formula, symmetry, case, theory, "Li diffusion activation energy E_a (2% of Li sites vacant, MD with a DFT-corrected MLIP) [eV]"
lithium tellurate, "P2/c, No. 13", "element: Li, temperature: 600, vacancies: 2", "PET-MAD corrected by r²SCAN, by classical dynamics", 0.43